Computed values

- Ga₂Ge₂O₇ (P2₁/c), germanium-site indium, 1 in every 8 substituted: DFT (PBEsol) net spin moment of the cell 1 μB, largest spin moment on one atom 0.451 μB